Computed values

Calculations on orthorhombic Ag2Ca5Si2 [#64] with DFT (r2SCAN) yield an atomic volume of 26.6 Å³/atom.